Calculated properties

r2SCAN run on Ta₃PdAu [I4mm, #107] finished: optical reflectivity R at 450 nm = 51 %, optical reflectivity R at 550 nm = 51 %, optical reflectivity R at 633 nm = 52 %, optical reflectivity R at 650 nm = 53 %
r2SCAN run on ZnGa₄Al₅ [Pmmm, #47] finished: optical reflectivity R at 450 nm = 93 %, optical reflectivity R at 550 nm = 93 %, optical reflectivity R at 633 nm = 92 %, optical reflectivity R at 650 nm = 92 %